Computed values

## amorphous InGaZnO4 of low density (5.53 g/cm³), O atom (bonded to 2 Ga and 1 Zn; to 1 In, 2 Ga and 1 Zn without the defect; 2.96 Å from the defect) at interstitial H (charge -1; as a hydroxyl; nearest metals Zn at 2.4 Å, Zn at 2.5 Å, Zn at 2.6 Å, In at 3.3 Å and Ga at 3.4 Å)
HSE06 on r2SCAN geometries results
remark: such values missed their lab check; a learned potential made the glass; it may ionize in a larger cell; metals trap two of the electrons, and in HSE06 such forms are almost never as stable as charge +1; includes a lasting rearrangement of the glass
oxygen-17 quadrupolar coupling C_Q: 5.92 MHz